{"compound": "ZnO", "space_group": "P63mc", "system": "Cu on Zn's site at the threading screw (c-type) dislocation, Burgers vector [0001], line along [0001], lowest core structure found, one defect per 10.4 Å of line", "method": "r²SCAN", "nearest-neighbor distance of Cu at the dislocation core, charge state 0 [Å]": 1.94, "net atomic charge of Cu at the dislocation core from Löwdin population analysis, charge state 0 [e]": 1.11, "Hirshfeld-projected atomic moment of copper at the dislocation core for defect charge 0 [μ_B]": 0.59, "separation between the most favourable binding site and the centre of the dislocation core in charge state 0 [Å]": 1.6, "excess Voronoi volume, in the undecorated dislocation core, of the lowest-energy site for defect charge 0 [%]": 3.2}